O$_{2}$Ru (P4$_{2}$/mnm, #136), (001)-plane biaxial strain: -2.4% by DFT (PBEsol) → lattice parameter a 4.355 Å, c 3.146 Å, ρ$_{calc}$ 7.404 g/cc, ⟨d$_{NN}$⟩ 1.902 Å, minimum first-shell coordination distance d$_{min}$ of Ru 1.902 Å, maximum first-shell Ru–neighbour separation r$_{max}$ 1.965 Å; vs measured: unstrained O2Ru (rutile, P42/mnm): density = 6.97 g/cm³; unstrained O2Ru (tetragonal, P42/mnm): a = 4.51, c = 3.11 Å
MgSe$_{4}$Zn$_{3}$ (R3m, #160) by DFT (PBEsol) (remark: without LO-TO splitting) → highest-frequency Γ mode without LO–TO splitting 317 cm^-1
CdSe$_{2}$Sn$_{2}$Te (C2/c, #15), C2 atomic arrangement with 56% mixed pairs by SCAN (remark: doubtful: it includes the strain energy of another functional's geometry) → formation energy -0.35 eV/atom
Ge$_{3}$Si$_{5}$Ta$_{2}$W$_{2}$ (Pm, #6), [001] axis strained uniaxially by +2.4% by DFT (PBEsol) → mean density of states in a window of roughly ±0.4 eV centred on E$_{F}$ 0.267 states/eV per atom, E(ε) − E(0) 10.41 meV atom⁻¹, uniaxial tensile stress (negative in compression) 9.321 GPa
GeHfO$_{6}$Zn$_{2}$ (R3, #146), (0001)-plane biaxial strain: +1.6% by GLLB-SC → calculated minimum direct band gap 4.934 eV
AsLaS$_{3}$ (P2$_{1}$/m, #11) by PET-MAD-S 1.6 (machine-learned potential) → average volume per atom 23.0 Å^3/atom
Cs4HFI2 (Cmmm) by WC → calculated band-gap energy 3.20 eV
GeS$_{2}$, nanosheet by HSEsol → calculated band-gap energy 2.60 eV